Ru segregated at the Σ5 (210)[001] symmetric tilt grain boundary in fcc Ir, solute concentration at the boundary of 1 atom/0.83 nm² by RPBE (remark: the same calculation in r2SCAN missed its lab check) -> ΔE$_{seg}$ for the most stable segregation site, bulk Ir substitutional reference (negative = attractive) -0.01 eV